Calculated properties

Cu2 O1 Se1 (P4̄m2), biaxial ε_∥ = -0.8%, (001) plane; PBE; unit cell dimension a: 3.226 Å; lattice constant c: 5.927 Å; density ρ: 5.977 g cm⁻³; average nearest-neighbor distance: 2.100 Å; distance from copper to the closest atom in its first coordination shell: 1.998 Å; maximum first-shell bond length around copper: 1.998 Å
Hf3WO8 (P-4m2); PBEsol; volume per atom: 10 Å³/atom
C1 N2 Ti2 Zr1 (P3m1), -1% uniaxial deformation along [11̄00]; r²SCAN; electronic density of states near the Fermi level (within about 0.2 eV): 0.368 states/eV per atom; elastic strain energy: 1.565 meV atom⁻¹; uniaxial stress (tension positive): -4.408 GPa
Hf1 O6 Pb2 Ti1 (I4mm); r²SCAN; heat of formation: -2.6 eV atom⁻¹
Cu1 O3 Zn2 (P3m1), P3m1 configuration, 17% heteroatomic pairs; PBE; density ρ: 5.497 g cm⁻³; average nearest-neighbor distance: 1.989 Å; unit cell dimension a: 3.262 Å; lattice constant c: 15.88 Å
LaTaO4 (R-3m); PBE; heat of formation: -3.1 eV atom⁻¹
Bi2 O6 Pb1 Ti1 (R3), biaxial ε_∥ = +1%, (0001) plane; MACE-MPA-0+D3(BJ) (machine-learned potential); elastic strain energy: 1.800 meV atom⁻¹; ⟨σ_∥⟩ (tension positive): 1.947 GPa
PbS2 (I4/mcm), +1% biaxial strain in the (100) plane; AM05 (remark: doubtful: the gap is so narrow that the bands may be crossed or inverted); calculated lowest direct bandgap: 0.684 eV
Si1 Sn1 (Pmma), biaxial ε_∥ = +0.75%, (001) plane; PBE (remark: without LO-TO splitting); maximum zone-center phonon frequency (no LO-TO splitting): 378 cm-1
Ba3 La1 Mn2 O8 (Amm2); PBE+U; unit cell dimension a: 5.696 Å; length of lattice vector b: 5.683 Å; lattice constant c: 12.91 Å
Ba1 S3 Sn1 (R3m); PBE; volume per atom: 27 Å³/atom
Al1 As2 B1 (P6̄m2); PBE+D3(BJ); volume per atom: 25 Å³/atom